Computed values

* orthorhombic MnAl$_{2}$ (Fddd, No. 70), (010) face, 7.9 Å film: r2SCAN (remark: doubtful) work function 4.7 eV
* tetragonal YScAs (P4/nmm, No. 129), (100) face, 8.1 Å film: MS-PBEl work function 3.3 eV
* PtCu4, (001) film, about 7 Å thick, with Fe for the outermost Cu: HSEsol work function 4.7 eV
* tetragonal SrIrCoSi$_{2}$ (I$\bar{4}$m2, No. 119), (100) face, 4.0 Å film: optB88-vdW work function 3.4 eV
* orthorhombic TaVGe (Pnma, No. 62), (010) face, 3.4 Å film: HSE06 work function 4.0 eV
* rhombohedral Ta$_{6}$V$_{7}$ (R$\bar{3}$m, No. 166), (10$\bar{1}$1) face, 8.5 Å film: PBEsol work function 4.1 eV
* CoTe2 (C2/m), (110) surface, 10.0 Å film: r2SCAN work function 4.9 eV
* tetragonal RhPt (P4/nmm, No. 129), (101) face, 10.2 Å film: LDA work function 5.6 eV